First-principles data

Formula & Case & Method & Remark & Result \\
\hline
hydroxylated (-111) surface of monoclinic ZrO2, with 4.5 bridging OH groups per nm² & reaction Ru(acac)3 → Ru(acac)2* + acac* (Ru(acac)3 = tris(acetylacetonato)ruthenium), 1.33 nm² supercell & optB88-vdW//r²SCAN+rVV10 & r2SCAN+rVV10 missed its lab check on barriers & E_TS relative to the separated reactants -0.61 eV \\
amorphous MoO3 with 4.1 OH per nm² (a model of molybdenum's native oxide), carrying the product of O-H* + MoO2(acac)2 → O-MoO2(acac)* + Hacac & reaction MoO2(acac)* + H2 → MoHO(OH)(acac)*, cell footprint 1.46 nm², gas pressure set to 10 Pa & transition-state theory on ωB97M-V//r²SCAN+rVV10 & not checked against measurements; a structure isn't fully relaxed; one patch of a glass that a learned potential made; the precursor's own reaction is doubtful; the product can fall back, so it assumes a further step that takes 1 s; with estimated vibrations & log10(r_net / s⁻¹) per site at 150 °C, competing reactions neglected -18.9; log10(r_net / s⁻¹) per site at 250 °C, competing reactions neglected -15.6; log10(r_net / s⁻¹) per site at 350 °C, competing reactions neglected -14.7; log10(r_net / s⁻¹) per site at 450 °C, competing reactions neglected -14.1 \\